Simulation summary

According to PBEsol, P at the Σ13 (510) symmetric tilt grain boundary about [001] in bcc Mo (one solute per 0.76 nm² of boundary area) (remark: the same calculation in r2SCAN missed its lab check) has an E_seg,min (from a bulk Mo substitutional site, negative if bound) of -2.25 eV.